Computed values

FePd2Ni5 (space group I4/mmm), (1 0 0) facet, film thickness 5.5 Å
functional: DFT-r2SCAN
average DOS within approximately ±0.2 eV of the Fermi level: 0.926 states/eV per atom
spin polarisation near the Fermi level: -66.16 %
largest on-site spin moment: 3.294 Bohr magnetons

Ta2CrS6 (space group C2/m)
functional: PBEsol+DMFT
largest paramagnetic-state d-shell local moment at long times: 2.704 Bohr magnetons
highest instantaneous on-site magnetic moment of the d electrons: 3.033 Bohr magnetons

ScHf2Co4Si4 (space group C2/m), titanium incorporated on the hafnium sublattice (Ti_Hf), 1 out of 6
functional: PET-OMAD-S (machine-learned potential)
substitution energy: 0.18 eV

Cr3Si-type Nb3Sb
functional: MS2
calculated electronic band gap: 0.00 eV
experimental value: band gap = 0 eV (A15, a metal, no gap)